crystal; system; theory; remark; gallium-71 quadrupolar coupling C_Q [MHz]; quadrupolar asymmetry parameter ηQ
amorphous InGaZnO4 generated with a cooling rate of 270 K/ps; "Ga atom (with a share of the trapped electrons; neighbours O at 1.83, 1.84 and 1.91 Å; nearest metal Ga at 2.45 Å; 1.44 Å from the defect) at an O vacancy (charge 0; the missing O was bonded to 1 In and 2 Ga; nearest metals Ga at 1.4 Å, Ga at 1.5 Å, In at 2.3 Å, In at 3.3 Å and In at 3.7 Å)"; LAK on r2SCAN geometries; "such values missed their lab check; a learned potential made the glass; includes a lasting rearrangement of the glass; the sign means little, as η is near 1"; 18.1; 0.93